Simulation summary

| Crystal | Symmetry | Case | Functional | Remark | Result |
|---|---|---|---|---|---|
| Sc2CrPd9 | P4/mmm | - | mBEEF | - | DOS within ~0.4 eV of EF 0.805 states/eV per atom; spin polarization near EF 23.12 %; largest atomic spin magnetic moment 3.451 μB |
| cubic Laves phase UAl₂ | - | +1.6% uniaxial deformation along [001] | PBEsol | - | magnetic moment 0.79 μB per atom |
| VIr₄Ge₃ | I4/mmm | - | PET-OMat-S (machine-learned potential) | - | polycrystalline shear modulus in the Voigt-Reuss-Hill approximation 32.42 GPa; modulus of elasticity (Hill average) 91.96 GPa; c11 214.2 GPa; c12 198.3 GPa; c13 136.4 GPa; c33 318.8 GPa |
| Nb2MoO8 | Cmm2 | at 7.5 GPa | PBEsol | - | me* 1.15 m_0 |
| InGaSTe | Ima2 | at 4.5 GPa | LAK | - | me* 0.55 m_0 |
| Co₄ZnGa₃ | P4/mmm | - | PET-OMat-S (machine-learned potential) | without LO-TO splitting | highest phonon wavenumber at q = 0 (without LO–TO splitting) 257 cm^-1 |
| Sc₈AsP₃Te₄ | R3̄m | - | PET-OMAD-S (machine-learned potential) | without LO-TO splitting | highest phonon wavenumber at q = 0 (without LO–TO splitting) 339 cm^-1 |
| HfPd₈ | I4/mmm | - | r²SCAN | - | V/N 15.3 Å³ per atom |